Simulation summary

Pd1 Pt1 Si2 (P2₁/m), neutral vacant palladium site (VPd), 32-atom cell, μ_i = μ_i(pure element) by PET-OMat-S (machine-learned potential) -> defect formation enthalpy ΔH_f 1.75 eV
MgCd3Zn4O8 (Cm), neutral Zn vacancy (site 3 of 3), 32-atom cell, from the pure elements by PET-OMat-S+D3(BJ) (machine-learned potential) -> defect formation enthalpy ΔH_f 5.67 eV
ordered Mg₀.₂Zn₀.₈O (Cm), neutral vacant zinc site (VZn) (site 3 of 4), 30-atom cell, μ_i = μ_i(pure element) by LDA (remark: doubtful: it includes the strain energy of another functional's geometry) -> defect formation enthalpy ΔH_f 6.34 eV
C3 Nb2 Ta2 (R3m), neutral vacant carbon site (VC) (next to 6 Ta), 28-atom cell, μ_i = μ_i(pure element) by MACE-MPA-0 (machine-learned potential) -> defect formation enthalpy ΔH_f 1.38 eV
Sn3GeS4Se4 (P-3m1), neutral Ge interstitial, 36-atom cell, from the pure elements by SevenNet-0+D3(BJ) (machine-learned potential) -> defect formation enthalpy ΔH_f 0.11 eV
BaMg4Si3 (P4/mmm), neutral H interstitial, 32-atom cell, from the pure elements by SevenNet-l3i5 (machine-learned potential) -> defect formation enthalpy ΔH_f 0.83 eV
In2SbAs (P-4m2), neutral In vacancy, 32-atom cell, from the pure elements by PBEsol (remark: doubtful) -> defect formation enthalpy ΔH_f 2.10 eV
ordered Ga₀.₂₅Al₀.₇₅As (P2/m), neutral aluminum antisite on the gallium site (AlGa), 32-atom cell, μ_i = μ_i(pure element) by WC (remark: doubtful: it includes the strain energy of another functional's geometry) -> defect formation enthalpy ΔH_f -0.60 eV
gallium monoselenide, neutral vacant gallium site (VGa) in a sheet, 36-atom cell, Se-rich growth conditions by revPBE+D3(BJ) (remark: doubtful: it includes the strain energy of another functional's geometry) -> defect formation enthalpy ΔH_f 1.18 eV
Ge2 Si2 V1 W1 (Amm2), neutral vanadium antisite on the tungsten site, 36-atom cell, μ_i = μ_i(pure element) by r2SCAN -> defect formation enthalpy ΔH_f -0.39 eV
Cd1 In2 Li4 Pd1 (R3m), neutral vacant cadmium site (VCd), 32-atom cell, μ_i = μ_i(pure element) by LAK (remark: doubtful: it includes the strain energy of another functional's geometry) -> defect formation enthalpy ΔH_f 0.70 eV
Mo2 N3 Ta1 (Pmm2), neutral molybdenum antisite on the tantalum site (MoTa), 24-atom cell, μ_i = μ_i(pure element) by SCAN (remark: doubtful: it includes the strain energy of another functional's geometry) -> defect formation enthalpy ΔH_f 1.80 eV
Ba3 O7 Sn1 Zr1 (I4mm), neutral vacant oxygen site (VO) (next to 1 Sn and 1 Zr), 24-atom cell, μ_i = μ_i(pure element) by SevenNet-0 (machine-learned potential) -> defect formation enthalpy ΔH_f 4.64 eV
ordered ZrSi₀.₅Ge₀.₅O₄ (C2), neutral vacant oxygen site (VO) (next to 1 Si), 24-atom cell, μ_i = μ_i(pure element) by SCAN (remark: doubtful: it includes the strain energy of another functional's geometry) -> defect formation enthalpy ΔH_f 6.37 eV
InB5Al2N8 (I-4m2), neutral Al-on-B antisite (4-fold site), 32-atom cell, from the pure elements by PBEsol -> defect formation enthalpy ΔH_f -1.27 eV
B12P6As3BiSb2 (Pm), neutral B vacancy (site 7 of 9), 24-atom cell, from the pure elements by PBEsol -> defect formation enthalpy ΔH_f 0.68 eV
C3 Hf1 Ta2 (P3̄m1), neutral tantalum antisite on the hafnium site (TaHf), 48-atom cell, μ_i = μ_i(pure element) by PET-OMat-S (machine-learned potential) -> defect formation enthalpy ΔH_f 0.90 eV
Rh1 Y2 Zn1 (P4/mmm), neutral vacant rhodium site (VRh), 32-atom cell, μ_i = μ_i(pure element) by SevenNet-0 (machine-learned potential) -> defect formation enthalpy ΔH_f 2.00 eV
ordered In₀.₂₅Ga₀.₂₅Al₀.₅P (P3m1), neutral phosphorus antisite on the indium site (PIn), 32-atom cell, μ_i = μ_i(pure element) by PBEsol -> defect formation enthalpy ΔH_f 1.67 eV
Bi1 Li1 Se2 (R3̄m), neutral lithium antisite on the bismuth site (LiBi), 28-atom cell, μ_i = μ_i(pure element) by PBE -> defect formation enthalpy ΔH_f 0.27 eV
Pd1 Pt1 Te4 (P2₁/c), neutral palladium antisite on the platinum site (PdPt), 24-atom cell, μ_i = μ_i(pure element) by LDA (remark: doubtful: it includes the strain energy of another functional's geometry) -> defect formation enthalpy ΔH_f -0.24 eV
Bi2 Mn1 Te4, neutral vacant tellurium site (VTe) (next to 3 Mn) in a sheet, 28-atom simulation cell, biaxially strained in-plane by +0.8%, relative to the pure elements by PBEsol -> defect formation enthalpy ΔH_f 2.24 eV
Ga3AlP4 (Amm2), neutral Al interstitial, 32-atom cell, from the pure elements by PBE -> defect formation enthalpy ΔH_f 3.11 eV
calcite (calcium carbonate), neutral vacant calcium site (VCa), 40-atom cell, μ_i = μ_i(pure element) by r2SCAN -> defect formation enthalpy ΔH_f 10.89 eV